Computed values

At the DFT-r2SCAN level, Be dissolved in titanium disilicide [No. 70] (Δμ_i ≤ 0 and vacancy E_f ≥ 0 as the only bounds on the rich limits, no limits from other compounds) (remark: this method missed its lab check) shows an equilibrium activation energy of diffusion by Si vacancies, from its most stable site (Ti-rich) of 2.35 eV and an equilibrium activation energy of diffusion by Si vacancies, from its most stable site (Si-rich) of 3.34 eV. According to RPBE on r²SCAN geometries, dissolved Au in RhSi [Pnma] (rich limits set by the pure elements or spontaneous vacancies, ignoring other compounds) (remark: the same calculation in r2SCAN missed its lab check) has an equilibrium activation energy of diffusion by Si vacancies, from its most stable site (Rh-rich) of 1.47 eV and an equilibrium activation energy of diffusion by Si vacancies, from its most stable site (Si-rich) of 6.06 eV. At the RPBE on r²SCAN geometries level, dissolved Ga in IrSi [Pnma] (rich limits set by the pure elements or spontaneous vacancies, ignoring other compounds) (remark: the same calculation in r2SCAN missed its lab check) shows an equilibrium activation energy of diffusion by Si vacancies, from its most stable site (Ir-rich) of 2.85 eV and an equilibrium activation energy of diffusion by Si vacancies, from its most stable site (Si-rich) of 5.25 eV. According to optB86b-vdW on r²SCAN geometries, dissolved Bi in NbSi2 [P6222] (rich limits set by the pure elements or spontaneous vacancies, ignoring other compounds) (remark: the same calculation in r2SCAN missed its lab check) has an equilibrium activation energy of diffusion by Si vacancies, from its most stable site (Nb-rich) of 2.03 eV and an equilibrium activation energy of diffusion by Si vacancies, from its most stable site (Si-rich) of 2.83 eV. At the PBEsol on r²SCAN geometries level, Cd dissolved in tantalum disilicide [No. 180] (Δμ_i ≤ 0 and vacancy E_f ≥ 0 as the only bounds on the rich limits, no limits from other compounds) (remark: the same calculation in r2SCAN missed its lab check) shows an equilibrium activation energy of diffusion by Si vacancies, from its most stable site (Ta-rich) of 2.26 eV and an equilibrium activation energy of diffusion by Si vacancies, from its most stable site (Si-rich) of 3.13 eV. According to optB86b-vdW on r²SCAN geometries, Ca dissolved in molybdenum disilicide [No. 139] (Δμ_i ≤ 0 and vacancy E_f ≥ 0 as the only bounds on the rich limits, no limits from other compounds) (remark: the same calculation in r2SCAN missed its lab check; may not be converged with the cell's size; this route is in doubt) has an equilibrium activation energy of diffusion by Si vacancies, from its most stable site (Mo-rich) of 1.90 eV and an equilibrium activation energy of diffusion by Si vacancies, from its most stable site (Si-rich) of 3.07 eV. At the DFT-r2SCAN level, Cd dissolved in tungsten disilicide [No. 139] (Δμ_i ≤ 0 and vacancy E_f ≥ 0 as the only bounds on the rich limits, no limits from other compounds) (remark: this method missed its lab check; may not be converged with the cell's size; this route is in doubt) shows an equilibrium activation energy of diffusion by Si vacancies, from its most stable site (W-rich) of 2.50 eV and an equilibrium activation energy of diffusion by Si vacancies, from its most stable site (Si-rich) of 2.97 eV. At the RPBE on r²SCAN geometries level, Pd dissolved in cobalt disilicide [No. 225] (Δμ_i ≤ 0 and vacancy E_f ≥ 0 as the only bounds on the rich limits, no limits from other compounds) (remark: the same calculation in r2SCAN missed its lab check; this route is in doubt) shows an equilibrium activation energy of diffusion by Si vacancies, from its most stable site (Co-rich) of 2.75 eV and an equilibrium activation energy of diffusion by Si vacancies, from its most stable site (Si-rich) of 4.61 eV.